Within PBEsol, a (001)-oriented surface of CrB-type vanadium monoboride [Cmcm, orthorhombic] (4.5 Å thick film) (remark: doubtful) is found to have a DOS near EF (about ±0.2 eV) of 0.447 states/eV per atom.